DFT-r2SCAN predicts that orthorhombic CaPd$_5$Sn$_3$ (Cmcm) has an interband ε$_2$ at 3 eV of 7.8 and an interband ε$_2$ at 5 eV of 4.9.

DFT-r2SCAN gives tetragonal La$_2$IrPd$_3$Ge$_4$ (P$\bar{4}$m2) an interband ε$_2$ at 0.5 eV of 65, an interband ε$_2$ at 0.75 eV of 50, an interband ε$_2$ at 1 eV of 28, an interband ε$_2$ at 1.25 eV of 22, an interband ε$_2$ at 1.5 eV of 18 and an interband ε$_2$ at 2 eV of 14.

DFT-r2SCAN gives orthorhombic Hf$_2$RuRh (Pmma) an interband ε$_2$ at 3 eV of 12 and an interband ε$_2$ at 5 eV of 14.

DFT-r2SCAN predicts that VNiCuZn (P4mm) has an interband ε$_2$ at 3 eV of 17 and an interband ε$_2$ at 5 eV of 7.0.

DFT-r2SCAN gives WPt5 (Cmmm) an interband ε$_2$ at 3 eV of 23 and an interband ε$_2$ at 5 eV of 6.8.

DFT-r2SCAN predicts that orthorhombic Sc$_4$RhGa$_3$ (Pmm2) has an interband ε$_2$ at 0.5 eV of 86, an interband ε$_2$ at 0.75 eV of 53, an interband ε$_2$ at 1 eV of 29, an interband ε$_2$ at 1.25 eV of 25, an interband ε$_2$ at 1.5 eV of 22 and an interband ε$_2$ at 2 eV of 15.

DFT-r2SCAN predicts that BaMg2Sn2 (I4/mmm) has an interband ε$_2$ at 3 eV of 15 and an interband ε$_2$ at 5 eV of 5.5.

DFT-r2SCAN gives orthorhombic Sc$_2$IrAgGa$_4$ (Amm2) an interband ε$_2$ at 0.5 eV of 44, an interband ε$_2$ at 0.75 eV of 28, an interband ε$_2$ at 1 eV of 25, an interband ε$_2$ at 1.25 eV of 29, an interband ε$_2$ at 1.5 eV of 25 and an interband ε$_2$ at 2 eV of 20.

r2SCAN+rVV10 predicts that tetragonal Cs$_2$KAg$_2$Br$_7$ (I4/mmm) has an interband ε$_2$ at 3 eV of 0.11 and an interband ε$_2$ at 5 eV of 0.69.

DFT-r2SCAN gives rhombohedral nickel monoaluminide (R$\bar{3}$) an interband ε$_2$ at 0.5 eV of 50, an interband ε$_2$ at 0.75 eV of 53, an interband ε$_2$ at 1 eV of 44, an interband ε$_2$ at 1.25 eV of 31, an interband ε$_2$ at 1.5 eV of 24 and an interband ε$_2$ at 2 eV of 15.

DFT-r2SCAN predicts that orthorhombic GaSiP$_3$ (Pnma) has an interband ε$_2$ at 3 eV of 17 and an interband ε$_2$ at 5 eV of 16.

DFT-r2SCAN predicts that monoclinic La$_3$Au$_4$Zn$_7$ (C2/m) has an interband ε$_2$ at 3 eV of 9.0 and an interband ε$_2$ at 5 eV of 7.6.

DFT-r2SCAN predicts that monoclinic NiAuAs$_4$ (P2$_1$/c) has an interband ε$_2$ at 0.5 eV of 25, an interband ε$_2$ at 0.75 eV of 17, an interband ε$_2$ at 1 eV of 21, an interband ε$_2$ at 1.25 eV of 32, an interband ε$_2$ at 1.5 eV of 32 and an interband ε$_2$ at 2 eV of 33.

DFT-r2SCAN gives hexagonal Ti$_3$Ir$_2$Sn$_3$ (P$\bar{6}$2m) an interband ε$_2$ at 3 eV of 21 and an interband ε$_2$ at 5 eV of 10.

DFT-r2SCAN predicts that tetragonal Sr$_2$Ni$_4$InSb$_3$ (P$\bar{4}$m2) has an interband ε$_2$ at 0.5 eV of 45, an interband ε$_2$ at 0.75 eV of 27, an interband ε$_2$ at 1 eV of 22, an interband ε$_2$ at 1.25 eV of 15, an interband ε$_2$ at 1.5 eV of 14 and an interband ε$_2$ at 2 eV of 10.

DFT-r2SCAN gives MnCoAs (P-62m) an interband ε$_2$ at 0.5 eV of 57, an interband ε$_2$ at 0.75 eV of 30, an interband ε$_2$ at 1 eV of 20, an interband ε$_2$ at 1.25 eV of 20, an interband ε$_2$ at 1.5 eV of 22 and an interband ε$_2$ at 2 eV of 20.